* ClI3Tl2Zn in No. 4: PET-OMAD-S (machine-learned potential) (remark: doubtful: the cell and its end members may not have kept one structure) mixing energy relative to Tl2ZnI4 and Tl2ZnCl4 in the P21 structure 3.562 meV atom⁻¹
* Cl2I2Tl2Zn in No. 4: PW91 (remark: doubtful: it includes the strain energy of another functional's geometry) mixing energy relative to Tl2ZnI4 and Tl2ZnCl4 in the P21 structure 5.172 meV atom⁻¹